(11-20) rhombohedral lithium metaniobate surface (space group R3c), d_slab = 5.1 Å
functional: HSE06@PBE
VBM depth below vacuum: 7.51 eV